With WC, we obtain for the (11-20) surface plane of K4HgP2 (potassium mercury phosphide) (space group R-3m, #166) (11.2 Å film) a theoretical smallest direct gap of 0.755 eV.